Computed values

| compound | space group | system | theory | remark | result |
|---|---|---|---|---|---|
| ZnIn2Te2S2 | P1 | hole-type charge carriers | HSE06 + SOC | - | maximum power factor per unit relaxation time (PF/τ) at 300 K 5.6 ×10¹⁰ W/(m K² s); maximum power factor per unit relaxation time (PF/τ) at 600 K 15 ×10¹⁰ W/(m K² s); maximum power factor per unit relaxation time (PF/τ) at 900 K 26 ×10¹⁰ W/(m K² s) |
| BaZrN2 | P4/nmm | - | DFT (r2SCAN) | - | elastic compliance sum S11 + S12 at 0 K 5.02 1/TPa; elastic compliance S13 at 0 K -2.66 1/TPa; elastic compliance S33 at 0 K 10.2 1/TPa |
| BaNiC2 | Amm2 | electron carriers | r2SCAN + SOC | The undoped crystal's own electrons and holes change the coefficient by 10 μV/K or more up to 10¹⁸ per cm³ at 300 K, up to 10¹⁹ at 600 K and up to 10²⁰ at 900 K, and the second set's often at heavier doping and lower temperature too. Those values hang on the gap, and on giving electrons and holes the same relaxation time. r2SCAN usually makes a gap too narrow. HSE06 gives these bands a gap of 0.77 eV | Seebeck coefficient (1e+18 cm⁻³ doping, 600 K) -102 μV/K; Seebeck coefficient (1e+19 cm⁻³ doping, 600 K) -261 μV/K; Seebeck coefficient (1e+20 cm⁻³ doping, 600 K) -334 μV/K; Seebeck coefficient (1e+21 cm⁻³ doping, 600 K) -155 μV/K |
| Ca2BiCrO6 | Cmc2_1 | calculated at 300 K | r2SCAN+U | - | volumetric specific heat at constant volume 2.26 MJ/(m³ K) |
| BiMgVO5 | P2_1/c | electron carriers | HSE06 + SOC | - | Seebeck coefficient (1e+18 cm⁻³ doping, 900 K) -792 μV/K; Seebeck coefficient (1e+19 cm⁻³ doping, 900 K) -594 μV/K; Seebeck coefficient (1e+20 cm⁻³ doping, 900 K) -395 μV/K; Seebeck coefficient (1e+21 cm⁻³ doping, 900 K) -194 μV/K |
| C8H8O4Zn | P-1 | electrons | HSE06 + SOC | - | Seebeck coefficient (1e+18 cm⁻³ doping, 300 K) -551 μV/K; Seebeck coefficient (1e+19 cm⁻³ doping, 300 K) -354 μV/K; Seebeck coefficient (1e+20 cm⁻³ doping, 300 K) -164 μV/K; Seebeck coefficient (1e+21 cm⁻³ doping, 300 K) -23 μV/K |
| MgAlON | Pca21 | - | DFT (r2SCAN) | - | main Raman peak position 367 cm^-1; percentage share of the strongest Raman line in the spectrum's area 14; scattering efficiency of the strongest Raman-active phonon 14 ×10⁻⁹ per cm per sr; sum of the scattering efficiencies of all Raman lines 100 ×10⁻⁹ per cm per sr; Tr(ε∞)/3 3.49 |
| TiRhSn | Cm | - | DFT (r2SCAN) | - | 46 component of the elastic stiffness tensor in Voigt notation -1.1 GPa |
| ZrTiS4 | P2/m | - | r2SCAN+rVV10 | - | energy above the ground-state hull 23 meV per atom; crystal binding energy relative to isolated atoms 5.50 eV/atom; mass per unit volume 3.51 g cm⁻³ |
| BaMg2O3 | Immm | - | DFT (r2SCAN) | - | single-axis rms displacement u_rms (Ba, 0 K) 0.037 angstrom; single-axis rms displacement u_rms (Mg, 0 K) 0.048 angstrom; single-axis rms displacement u_rms (O, 0 K) 0.057 angstrom |
| RbMgBO3 | P2_13 | - | DFT (r2SCAN) | - | average phonon frequency of the Rb atoms 96 cm^-1; average phonon frequency of the Mg atoms 302 cm^-1; average phonon frequency of the B atoms 923 cm^-1; average phonon frequency of the O atoms 466 cm^-1 |
| LiBaPO4 | P31c | hole-type charge carriers | HSE06 + SOC | - | Seebeck coefficient (1e+18 cm⁻³ doping, 300 K) 663 μV/K; Seebeck coefficient (1e+19 cm⁻³ doping, 300 K) 466 μV/K; Seebeck coefficient (1e+20 cm⁻³ doping, 300 K) 276 μV/K; Seebeck coefficient (1e+21 cm⁻³ doping, 300 K) 123 μV/K |